Calculations on the (110) surface plane of LiBa2RuO6 (Fm-3m) (11.3 Å film) with PBEsol yield a DOS within ~0.2 eV of E_F of 0.527 states/eV per atom, an electron spin polarization in an energy window around E_F of 42.10 % and a max. atomic spin moment m_s of 0.439 Bohr magnetons. With r2SCAN, we obtain for a neutral Ge-on-Fe antisite (site 2 of 2) in MnFe6Ge (P-6m2) (24-atom cell, from the pure elements) an E_f of -0.02 eV. Calculations on a neutral vacancy on the Hf sublattice in HfTaS2Te2 (P3m1) (24-atom cell) with N12 yield a DOS within ~0.4 eV of E_F of 0.511 states/eV per atom. With SevenNet-0 (machine-learned potential), we obtain for the (11-20) surface plane of RhCo2Ni (P3m1) (7.7 Å film) a γ_surf of 2.09 J/m². Calculations on Pb substituting for Bi (site 2 of 2) in a sheet of SnGeBi4Te8 (1 in 8) with r2SCAN yield a unit-cell edge length a of 4.369 Å, a cell length b of 7.625 Å, a thickness t measured between outermost atomic centres of 11.19 Å, a ⟨d_NN⟩ (dopant site, 6-fold coordination) of 3.251 Å and a relative change in area per atom of -0.334 %. With r2SCAN, we obtain for a neutral vacancy on the In sublattice (site 2 of 3) in In3Al2N3P2 (Cm) (30-atom cell) an average nearest-neighbor outward relaxation at the defect site of -0.882 Å and a maximum change in position of a host atom of 2.413 Å. With WC, we obtain for NbSi (P213) a DOS within ~0.4 eV of E_F of 0.517 states/eV per atom. With rVV10, we obtain for Hf2TiTe6 (R-3) a formation energy of -0.71 eV atom⁻¹. Calculations on the (001) surface of Ta5Sb4 (I4/m) (5.3 Å film) with PET-OMat-S (machine-learned potential) yield a γ_surf of 1.39 J/m². Calculations on the (010) surface plane of Ti2WCo3Ge3 (Amm2) (20.9 Å film) with HSE06 yield a DOS within ~0.2 eV of E_F of 0.309 states/eV per atom, an electron spin polarization in an energy window around E_F of 2.53 % and a max. atomic spin moment m_s of 1.815 Bohr magnetons. Calculations on the (11-20) surface plane of CoPt2Cu (R3m) (4.0 Å film) with PBEsol yield a max. atomic spin moment m_s of 2.049 Bohr magnetons. Calculations on CrPO5 (Cc) with PBEsol+DMFT yield a long-time d-shell moment in the paramagnet (maximum over sites) of 1.043 Bohr magnetons and a largest instantaneous d-shell moment m_inst of 1.807 Bohr magnetons.